Computed values

Task: estimate the r2SCAN-L result for I substituting for Te in Pd7GaAs2Te2 in I4/mmm (1 in 4).
Answer: DOS within ~0.4 eV of EF 0.387 states/eV per atom

Q: What does HSE12 give for Bi substituting for Se in CoSe in R3m (1 in 15)?
A: The DOS within ~0.4 eV of EF is 0.265 states/eV per atom.

Task: estimate the rev-vdW-DF2 result for S replacing P in SrGe2P2 in R-3m (on 1 of 14 sublattice sites).
Answer: DOS within ~0.4 eV of EF 0.185 states/eV per atom

Q: What does rMS-RPBEl give for In in I4/mmm?
A: The DOS within ~0.4 eV of EF is 0.406 states/eV per atom.

Q: What does HISS give for neutral interstitial O in Zn11NiMg in P-1 (supercell size: 26 atoms)?
A: The DOS within ~0.4 eV of EF is 0.221 states/eV per atom.

Task: estimate the HSE12s result for Ti replacing W in W4BaO12 in Im-3m (on 1 of 8 sublattice sites).
Answer: DOS within ~0.4 eV of EF 0.105 states/eV per atom

Task: estimate the r²SCAN result for Si substituting for Al (site 3 of 4) in Ti2TaAl9 in P-1 (1 in 18).
Answer: DOS within ~0.4 eV of EF 0.291 states/eV per atom

Q: What does r²SCAN give for Sc replacing Ta (site 1 of 2) in W4NbTa3 in Pmmm (x_Sc = 16.7%)?
A: The DOS within ~0.4 eV of EF is 0.859 states/eV per atom.